LiSb₃O₈ (P2₁/c) was studied in DFT-r2SCAN, where its hole effective mass at 18° from the c axis equals 2.1 m0 and its effective hole mass at right angles to that direction equals 1.6 m0. Ca₅GeSe₆ (C2/m) was studied in r2SCAN+rVV10, where its hole mass m_h at 11 degrees from [101] equals 1.4 m0, its m_h* (∥ b) equals 2.4 m0 and its hole mass m_h at 11 degrees from [10−1] equals 4.3 m0. C₈H₄O₈Pb₂ (P-1) was studied in r2SCAN+rVV10, where its hole effective mass at 11° from the c axis equals 2.0 m0, its m_h* (11° from b*) equals 3.2 m0 and its m* of holes at 9° from the normal to (100) equals 13 m0. stibiocolumbite (NbSbO₄) was studied in DFT-r2SCAN, where its hole effective mass along c equals 1.7 m0, its a-axis hole effective mass equals 3.2 m0 and its m_h* (∥ b) equals 6.4 m0.